Calculated properties

With VASP (PBE), we obtain for P in Si(001) (strain −1%, Δμ_Br = 0 eV) a clearing potential of -0.918 eV, a mean surface stress of -0.0563 N/m and a distance to a phase boundary of 0.88 eV.